Calculated properties

HSE06@PBE gives a sheet of Al4InGaTe3Se3 a VBM depth below vacuum of 5.93 eV.

SCAN predicts that a sheet of CdPb2Br6 has a VBM depth below vacuum of 7.25 eV.